Calculated properties

thermal atomic layer deposition of W on W(110) from WOCl4 and CH3CH(CH3)OH, with WOCl4 dosed first (doses: 10 Pa for 2 s then 100 Pa for 10 s, with 5 s purges) was studied in a mean-field microkinetic model on optB88-vdW//rev-vdW-DF2 (worse than guessing on published processes) (remark: this model missed its lab check; no growth of W, with solid WCl2 favoured; that may be false, as this functional puts deposition too far uphill), where its net W deposition per ALD cycle at 300 °C equals 0.00 atoms/nm².